DFT results

Formula & Case & Functional & Harmonic average of the effective mass of holes over crystal directions [m0] & Average in-plane Young's modulus Y$_{2D}$ [N/m] \\
\hline
HfO2 & sheet & LDA & 1.553 & 171.9 \\